First-principles data

Formula  Symmetry  Theory  Result
Pd5Ge3  C2/c  DFT-r2SCAN  states at the Fermi level per eV per atom of its element (Pd 4d) 0.23; states at the Fermi level per eV per atom of its element (Ge 4s) 0.058; states at the Fermi level per eV per atom of its element (Ge 4p) 0.36
SrNi<sub>3</sub>As<sub>2</sub>  No. 12  DFT-r2SCAN  states at the Fermi level per eV per atom of its element (Sr 4d) 0.37; states at the Fermi level per eV per atom of its element (Ni 3d) 0.95; states at the Fermi level per eV per atom of its element (As 4s) 0.033; states at the Fermi level per eV per atom of its element (As 4p) 0.48
La<sub>4</sub>YSe<sub>7</sub>  No. 8  r2SCAN+rVV10  states at the Fermi level per eV per atom of its element (La 5d) 0.28; states at the Fermi level per eV per atom of its element (La 4f) 0.053; states at the Fermi level per eV per atom of its element (Y 4d) 0.27; states at the Fermi level per eV per atom of its element (Se 4p) 0.018
Nb<sub>13</sub>V<sub>3</sub>  No. 38  DFT-r2SCAN  states at the Fermi level per eV per atom of its element (Nb 4d) 0.87; states at the Fermi level per eV per atom of its element (V 3d) 0.84
Sr<sub>3</sub>PdGa<sub>3</sub>Ge<sub>2</sub>  No. 189  DFT-r2SCAN  states at the Fermi level per eV per atom of its element (Sr 4d) 0.33; states at the Fermi level per eV per atom of its element (Pd 4d) 0.21; states at the Fermi level per eV per atom of its element (Ga 4s) 0.085; states at the Fermi level per eV per atom of its element (Ga 4p) 0.45; states at the Fermi level per eV per atom of its element (Ge 4s) 0.019; states at the Fermi level per eV per atom of its element (Ge 4p) 0.41
Rh<sub>2</sub>CuZn  No. 123  DFT-r2SCAN  states at the Fermi level per eV per atom of its element (Rh 4d) 1.15; states at the Fermi level per eV per atom of its element (Cu 3d) 0.40; states at the Fermi level per eV per atom of its element (Zn 3d) 0.020
NbVC  No. 156  DFT-r2SCAN  states at the Fermi level per eV per atom of its element (Nb 4d) 0.35; states at the Fermi level per eV per atom of its element (V 3d) 0.56; states at the Fermi level per eV per atom of its element (C 2p) 0.022
Sc<sub>2</sub>BiAs  No. 194  DFT-r2SCAN  states at the Fermi level per eV per atom of its element (Sc 3d) 0.33; states at the Fermi level per eV per atom of its element (Bi 6s) 0.001; states at the Fermi level per eV per atom of its element (Bi 6p) 0.16; states at the Fermi level per eV per atom of its element (As 4s) 0.001; states at the Fermi level per eV per atom of its element (As 4p) 0.050
ZrCoSi2  Immm  DFT-r2SCAN  states at the Fermi level per eV per atom of its element (Zr 4d) 0.41; states at the Fermi level per eV per atom of its element (Co 3d) 0.46; states at the Fermi level per eV per atom of its element (Si 3p) 0.10
Ni<sub>2</sub>RhSi<sub>2</sub>  No. 12  DFT-r2SCAN  states at the Fermi level per eV per atom of its element (Ni 3d) 0.35; states at the Fermi level per eV per atom of its element (Rh 4d) 0.61; states at the Fermi level per eV per atom of its element (Si 3p) 0.21
Zr<sub>6</sub>Rh<sub>16</sub>Si<sub>7</sub>  No. 225  DFT-r2SCAN  states at the Fermi level per eV per atom of its element (Zr 4d) 0.63; states at the Fermi level per eV per atom of its element (Rh 4d) 0.43; states at the Fermi level per eV per atom of its element (Si 3p) 0.32
Hf2AgN  Cmcm  DFT-r2SCAN  states at the Fermi level per eV per atom of its element (Hf 5d) 0.44; states at the Fermi level per eV per atom of its element (Ag 4d) 0.040; states at the Fermi level per eV per atom of its element (N 2p) 0.049
L12 Cu<sub>3</sub>Au  -  DFT-r2SCAN  states at the Fermi level per eV per atom of its element (Cu 3d) 0.088; states at the Fermi level per eV per atom of its element (Au 5d) 0.081
Ni<sub>5</sub>InAs  No. 123  DFT-r2SCAN  states at the Fermi level per eV per atom of its element (Ni 3d) 0.18; states at the Fermi level per eV per atom of its element (In 5s) 0.033; states at the Fermi level per eV per atom of its element (In 5p) 0.10; states at the Fermi level per eV per atom of its element (As 4s) 0.014; states at the Fermi level per eV per atom of its element (As 4p) 0.11
V5MoAl2  I4/mmm  DFT-r2SCAN  states at the Fermi level per eV per atom of its element (V 3d) 0.70; states at the Fermi level per eV per atom of its element (Mo 4d) 0.19; states at the Fermi level per eV per atom of its element (Al 3p) 0.067
B2 La1 Ni8 Sr1  No. 191  DFT-r2SCAN  states at the Fermi level per eV per atom of its element (Sr 4d) 0.12; states at the Fermi level per eV per atom of its element (La 5d) 0.19; states at the Fermi level per eV per atom of its element (La 4f) 0.035; states at the Fermi level per eV per atom of its element (Ni 3d) 0.30; states at the Fermi level per eV per atom of its element (B 2p) 0.17